First-principles data

According to HSEsol, AlAu$_2$MgCa in F222 has a density of electronic states g(E) within roughly 0.4 eV on either side of the Fermi level of 0.391 states/eV per atom.

At the r2SCAN+D3(BJ)-ATM level, MgCa$_5$S$_6$ in C2/m shows an enthalpy of formation of -2.40 eV/atom.

According to PBEsol, SnAl$_7$Pt$_4$ in P-43m has an enthalpy of formation of -0.82 eV/atom.

According to PET-OMat-S (machine-learned potential), Cu$_2$ScInO$_2$Te$_2$ in P4mm (at 10 GPa) has a minimum optical phonon frequency ω$_{min}$ at the Γ point (imaginary modes negative) of 59.33 cm-1.

At the optB88-vdW level, Zn$_2$Cd$_2$S$_3$Se in Cmm2 shows an enthalpy of formation of -0.87 eV/atom.

According to PBEsol, ZnAgAu$_2$ in Pm has a density of electronic states g(E) within roughly 0.2 eV on either side of the Fermi level of 0.289 states/eV per atom, a shear modulus (VRH average) of 17.98 GPa, an E$_{VRH}$ of 51.74 GPa, a ħω_p (directional average) of 7.561 eV, a ⟨ρλ⟩ (orientational average) of 10.17 10⁻¹⁶ Ω m² and a VRH Poisson's ratio of 0.439.

At the HSE06 level, BaBiSe3 in Imma shows an enthalpy of formation of -0.91 eV/atom.

According to MACE-MPA-0 (machine-learned potential), Zr$_2$CO in R-3m (at 2 GPa) has an atomic volume of 12.6 Å^3/atom.

According to HSE06, GaZn$_2$PdBa in Imm2 (at 2 GPa) has a minimum optical phonon frequency ω$_{min}$ at the Γ point (imaginary modes negative) of 30.69 cm-1.

According to HSE06+D3(BJ), MoWSSe$_3$ in P3m1 has an enthalpy of formation of -0.77 eV/atom.

According to HSE06, Ga$_8$P$_3$As$_4$Sb in Pm has a calculated band gap of 1.05 eV.

According to PBEsol, AuRaSF in P4/nmm (remark: without LO-TO splitting) has a highest phonon wavenumber at q = 0 (without LO–TO splitting) of 269 cm-1.